DFT results

[r2SCAN with spin–orbit coupling] BaAsF (space group Cmcm) (remark: The undoped crystal's own electrons and holes change the coefficient by 10 μV/K or more up to 10²⁰ per cm³ at 300 K, up to 10²¹ at 600 K and up to 10²¹ at 900 K, and the second set's often at heavier doping and lower temperature too. Those values, of which some even have their sign reversed, hang on the overlap, and on giving electrons and holes the same relaxation time. r2SCAN can close a real gap. HSE06 gives these bands no gap): Seebeck coefficient at zero doping and 300 K with 1/τ(E) ∝ DOS(E) = -9 μV K⁻¹, Seebeck coefficient at zero doping and 600 K with 1/τ(E) ∝ DOS(E) = -15 μV K⁻¹, Seebeck coefficient at zero doping and 900 K with 1/τ(E) ∝ DOS(E) = -21 μV K⁻¹
[r2SCAN with spin–orbit coupling] Cs2SiAs2 (space group Ibam): Seebeck coefficient at zero doping and 900 K with 1/τ(E) ∝ DOS(E) = 464 μV K⁻¹
[HSE06 with spin–orbit coupling] CsAg3S2 (space group C2/m): Seebeck coefficient at zero doping and 900 K with 1/τ(E) ∝ DOS(E) = -715 μV K⁻¹
[HSE06 with spin–orbit coupling] K3As (space group P63/mmc): Seebeck coefficient at zero doping and 600 K with 1/τ(E) ∝ DOS(E) = -463 μV K⁻¹, Seebeck coefficient at zero doping and 900 K with 1/τ(E) ∝ DOS(E) = -278 μV K⁻¹
[HSE06 hybrid DFT] DyAs (space group Fm-3m): Seebeck coefficient at zero doping and 300 K with 1/τ(E) ∝ DOS(E) = -5 μV K⁻¹, Seebeck coefficient at zero doping and 600 K with 1/τ(E) ∝ DOS(E) = -8 μV K⁻¹, Seebeck coefficient at zero doping and 900 K with 1/τ(E) ∝ DOS(E) = -9 μV K⁻¹
[r2SCAN with spin–orbit coupling] Li5Pt2H9 (space group I4/mcm) (remark: The undoped crystal's own electrons and holes change the coefficient by 10 μV/K or more up to 10¹⁹ per cm³ at 300 K, up to 10²⁰ at 600 K and up to 10²⁰ at 900 K, and the second set's often at heavier doping and lower temperature too. Those values, of which some even have their sign reversed, hang on the gap, and on giving electrons and holes the same relaxation time. r2SCAN usually makes a gap too narrow. HSE06 gives these bands a gap of 0.78 eV): Seebeck coefficient at zero doping and 300 K with 1/τ(E) ∝ DOS(E) = -324 μV K⁻¹, Seebeck coefficient at zero doping and 600 K with 1/τ(E) ∝ DOS(E) = -207 μV K⁻¹, Seebeck coefficient at zero doping and 900 K with 1/τ(E) ∝ DOS(E) = -173 μV K⁻¹
[HSE06 with spin–orbit coupling] Li2BaMg2Si2 (space group R-3m): Seebeck coefficient at zero doping and 300 K with 1/τ(E) ∝ DOS(E) = -25 μV K⁻¹, Seebeck coefficient at zero doping and 600 K with 1/τ(E) ∝ DOS(E) = -17 μV K⁻¹, Seebeck coefficient at zero doping and 900 K with 1/τ(E) ∝ DOS(E) = -17 μV K⁻¹
[r2SCAN with spin–orbit coupling] Rb2TeSe2 (space group Cmc21) (remark: The undoped crystal's own electrons and holes change the coefficient by 10 μV/K or more up to 10¹⁹ per cm³ at 900 K, and the second set's often at heavier doping and lower temperature too. Those values hang on the gap, and on giving electrons and holes the same relaxation time. r2SCAN usually makes a gap too narrow. HSE06 gives these bands a gap of 1.41 eV): Seebeck coefficient at zero doping and 600 K with 1/τ(E) ∝ DOS(E) = -762 μV K⁻¹, Seebeck coefficient at zero doping and 900 K with 1/τ(E) ∝ DOS(E) = -557 μV K⁻¹